Task: estimate the r2SCAN+rVV10 result for orthorhombic Ge1 Ir2 Lu2 (space group No. 71).
Answer: computed energy gap 0.0 eV

Q: What does DFT-HSE06 give for orthorhombic Pb1 S2 Sn1 (space group No. 26)?
A: The computed energy gap is 1.2 eV.
In experiments on Pb1 S2 Sn1 (Pnma), the optical gap is 1.05 eV.